{"formula": "In3BiS6", "sg": "C2/m, no. 12", "xc": "r2SCAN+rVV10", "density [g/cm3]": 5.19, "energy relative to competing phases [meV per atom]": 38, "crystal binding energy relative to isolated atoms [eV atom⁻¹]": 3.55}
{"formula": "emplectite CuBiS2", "xc": "r2SCAN+D4", "density [g/cm3]": 6.46, "energy relative to competing phases [meV per atom]": -4, "expt.": "density = 6.38 g/cm³ (emplectite, 298 K)"}
{"formula": "ZnCa5O6", "sg": "C2/m, no. 12", "xc": "DFT (r2SCAN)", "density [g/cm3]": 3.83, "energy relative to competing phases [meV per atom]": 58, "crystal binding energy relative to isolated atoms [eV atom⁻¹]": 5.31}
{"formula": "TbYAs2", "sg": "P4/mmm", "xc": "r2SCAN+rVV10", "density [g/cm3]": 6.74, "energy relative to competing phases [meV per atom]": 0, "N(E_F) [per eV per atom]": 0.08}
{"formula": "Mn5Ge3", "sg": "P63/mcm", "xc": "DFT (r2SCAN)", "density [g/cm3]": 7.28, "energy relative to competing phases [meV per atom]": -31, "crystal binding energy relative to isolated atoms [eV atom⁻¹]": 3.66, "N(E_F) [per eV per atom]": 0.41}
{"formula": "Ir5Co3", "sg": "Amm2, no. 38", "xc": "DFT (r2SCAN)", "density [g/cm3]": 17.91, "crystal binding energy relative to isolated atoms [eV atom⁻¹]": 6.18, "N(E_F) [per eV per atom]": 0.909}
{"formula": "WPrN3", "sg": "R3c, no. 161", "xc": "DFT (r2SCAN)", "density [g/cm3]": 9.50, "energy relative to competing phases [meV per atom]": -58}
{"formula": "Sn29Ni16La12Sr2Ba2Sb3", "sg": "Cmm2, no. 35", "xc": "DFT-PBEsol", "density [g/cm3]": 7.66, "energy relative to competing phases [meV per atom]": 21, "N(E_F) [per eV per atom]": 0.48}
{"formula": "Al2CaGeO6", "sg": "P-1, no. 2", "xc": "DFT (r2SCAN)", "density [g/cm3]": 3.98, "energy relative to competing phases [meV per atom]": 43, "crystal binding energy relative to isolated atoms [eV atom⁻¹]": 5.93}
{"formula": "InRbAsTe", "sg": "Cmcm, no. 63", "xc": "r2SCAN+rVV10", "density [g/cm3]": 4.46, "energy relative to competing phases [meV per atom]": 126, "crystal binding energy relative to isolated atoms [eV atom⁻¹]": 2.88}
{"formula": "Zn2Ni5SiB2", "sg": "P4/mbm, no. 127", "xc": "DFT (r2SCAN)", "density [g/cm3]": 7.76, "energy relative to competing phases [meV per atom]": 64, "crystal binding energy relative to isolated atoms [eV atom⁻¹]": 4.61, "N(E_F) [per eV per atom]": 0.40}
{"formula": "GaCo5", "sg": "C2/m, no. 12", "xc": "DFT (r2SCAN)", "density [g/cm3]": 8.93, "energy relative to competing phases [meV per atom]": 41, "crystal binding energy relative to isolated atoms [eV atom⁻¹]": 4.43, "N(E_F) [per eV per atom]": 0.71}
{"formula": "CaNa3OF3", "sg": "Pm-3m, no. 221", "xc": "DFT (r2SCAN)", "density [g/cm3]": 2.98, "energy relative to competing phases [meV per atom]": 261, "crystal binding energy relative to isolated atoms [eV atom⁻¹]": 4.11}
{"formula": "CmB6", "sg": "Pm-3m, no. 221", "xc": "DFT (r2SCAN)", "density [g/cm3]": 7.47, "energy relative to competing phases [meV per atom]": -37, "crystal binding energy relative to isolated atoms [eV atom⁻¹]": 6.32, "N(E_F) [per eV per atom]": 0.16}
{"formula": "Ni5Zr", "sg": "P6/mmm, no. 191", "xc": "DFT (r2SCAN)", "density [g/cm3]": 8.52, "energy relative to competing phases [meV per atom]": 30, "crystal binding energy relative to isolated atoms [eV atom⁻¹]": 5.10, "N(E_F) [per eV per atom]": 0.80}
{"formula": "GeV2O4", "sg": "Fd-3m, no. 227", "xc": "DFT (r2SCAN)", "density [g/cm3]": 5.35, "crystal binding energy relative to isolated atoms [eV atom⁻¹]": 5.65}